DFT results

r2SCAN run on Li₂ZnO₂ [P3̄m1] finished: crystal density = 4.30 g/cm3, decomposition energy ΔE_d (compound minus competing phases) = 58 meV per atom, cohesive energy = 3.87 eV atom⁻¹